Simulation summary

formula	space group	case	theory	remark	result
V4Mo	R-3m	P = 8 GPa	DFT-HSE06	doubtful: the k-mesh, or the interpolation on it, may be too coarse; without LO-TO splitting	highest optical phonon frequency at Γ 284 1/cm
SrMgCd2Zn2	P-3m1	-	DFT-r2SCAN	-	ΔHf -0.2 eV/atom